Simulation summary

Within r²SCAN+rVV10, V_Se[0] in BaHf₄Se₈ (R3̄m, rhombohedral) is found to have a change in total cell magnetization due to one vacancy of 0.00 Bohr magnetons.